## monoclinic HfO2 [P21/c], S on O's site, charge +1, spin 1/2, on the O site with 3 Hf at a mean 2.08 Å, about C1 symmetry, nucleus: O with 4 Hf at 2.13 to 2.29 Å, 2.92 Å from the atom with the most spin
PBEsol on HSE06 geometries results
remark: this charge is never the stable one
isotropic ¹⁷O hyperfine constant A_iso: -5.66 MHz
¹⁷O anisotropic HFCC A_aniso (A∥ = A_iso + 2A_aniso): -2.71 MHz
CQ(¹⁷O): -0.82 MHz
∫(ρ↑ − ρ↓) dV over the atom's Voronoi cell: 0.017 electrons

## MoCl₃* → MoCl₂* + Cl* on the Si-terminated tetragonal MoSi₂(112) surface
rev-vdW-DF2 results
TS Mo···Cl distance (bond cleavage): 2.80 angstrom
ν‡ (magnitude of the imaginary frequency, fixed slab): 82 cm^-1
net Bader charge on the adsorbate in the activated complex: -1.46 e
E_ZPE(TS) − E_ZPE(IS): -0.01 eV

## reaction of HF with Ti(OH)₃(NH₂) in water to give NH₃ and TiF(OH)₃, non-ionized species at 1 mol·L⁻¹ in pure water, solvent not modeled explicitly
r2SCAN-D4/SMD//B3LYP-D4 results
remark: checked against only a few measurements; the continuum hydrates HF too weakly
Gibbs free energy of reaction at 25 °C: -68.9 kJ/mol

## m-O₂Zr, N atom occupying an O lattice site (N_O), charge +2, spin 1/2, on the O site with 3 Zr at a mean 2.09 Å, about C1 symmetry, nucleus: Zr with 7 O at 2.03 to 2.29 Å, 3.12 Å from the atom with the most spin
HSE06 results
quadrupolar coupling constant of ⁹¹Zr: -34.0 MHz
asymmetry parameter η: 0.71
∫(ρ↑ − ρ↓) dV over the atom's Voronoi cell: 0.011 electrons
atomic s spin population ρs (PAW sphere): 0.003 electrons
atomic p spin population ρp (PAW sphere): 0.001 electrons
Nd↑ − Nd↓ in the atom's PAW sphere: 0.006 electrons

## the gas-phase oxidative addition Ru(chd)(CO)2 + HCl → RuH(chd)Cl(CO)2, chd: 1,3-cyclohexadiene
r2SCAN-D4//ωB97X-D3(BJ) results
remark: the same calculation in ωB97M-V missed its lab check on activation energies; part of the path wasn't followed, so the barrier may be higher; a lower saddle may exist
singlet TS enthalpy at 298 K with respect to the isolated reactants (step 2 of 2): -30.9 kJ/mol

## CSi₃Y₅ [P6₃/mcm], cell and coordinates from the r²SCAN meta-GGA
r2SCAN + SOC + Boltzmann transport with a constant mean free path results
remark: not checked against measurements
transverse ordinary magnetoresistance Δρ/ρ0 (three-axis mean, B × mean free path = 100 T·nm): 2.8 %
transverse ordinary magnetoresistance Δρ/ρ0 (three-axis mean, B × mean free path = 1000 T·nm): 61 %
longitudinal orbital magnetoresistance Δρ/ρ at Bℓ = 100 T nm, averaged over three axes: 1.4 %
longitudinal orbital magnetoresistance Δρ/ρ at Bℓ = 1000 T nm, averaged over three axes: 23 %

## gas-phase ion-pair formation e⁻ + MoCl(NCMe)2 → Mo(NCMe)2⁺ + Cl⁻ + e⁻, NCMe: acetonitrile
ωB97M-V//ωB97X-D3(BJ) results
remark: not checked against measurements
0 K thermochemical threshold energy: 4.75 eV

## Ru [Fm-3m], Ag on Ru's site at the coherent twin boundary on (111)
PBEsol on r2SCAN geometries results
remark: not checked against measurements; the reference site may not be converged
segregation energy at the site closest to the fault plane (negative = bound): 0.315 eV
E_seg at the most stable site near the fault, negative for binding: -0.090 eV

## wurtzite-structure Al₀.₇₅Sc₀.₂₅N with 8.33% of its cation sites occupied by Y, (0001) film, equibiaxial strain -2%, one SQS realization, cell contents Al₃₂Sc₁₂Y₄N₄₈
r2SCAN results
remark: not checked against measurements
longitudinal acoustic velocity along c (open circuit): 8.98 km s⁻¹

## gas-phase electron-impact dissociative ionization e + OsBr₃ → OsBr₂⁺ + Br + 2e
CCSD(T)//ωB97X-D3(BJ) results
remark: not checked against measurements
0 K thermochemical threshold energy: 11.50 eV

## Ge–Ge bond cleavage in the SiGe cluster model Ge(SiH₃)₂(OH)-GeH₃ by OH⁻ in aqueous solution, 3 added explicit waters, c(etchant) = 1 mol/L, along the associative path
r2SCAN-D4/SMD//B3LYP-D4 results
remark: this method missed its lab check; ωB97M-V's barriers for Ge and SiGe are far above those from measured etch rates
Gibbs energy of activation at 25 °C taken as the largest increase from the reactants or any preceding minimum: 88.6 kJ/mol
log10 of the pseudo-first-order Eyring rate constant per bond in s⁻¹ at 25 °C and 1 mol/L etchant: -2.7

## hydroxylated α-cristobalite SiO₂(101) (single silanols, 4.9 OH/nm²), surface O atom (bonded to Si, and to Hf of the adsorbate; 0.3 Å below the adsorbate-free surface's top heavy atom) beside reacted Hf(OEt)4 (turned into C8H21HfO4 (with H from the slab, on O)), surface coverage 0.61 nm⁻²
r2SCAN on r2SCAN+rVV10 geometries results
remark: other products may be lower
ground-state q_Bader(O): -1.51 e
final-state Bader charge of O, including the core-hole charge: -0.85 e